DFT results

crystal & symmetry & theory & energy of mixing ΔE$_{mix}$ (reference states: AgSnSb and AuSnSb, both in space group F-43m) [meV per atom] \\
\hline
AgAuSn$_2$Sb$_2$ & P-4m2, No. 115 & optB88-vdW & 1.256 \\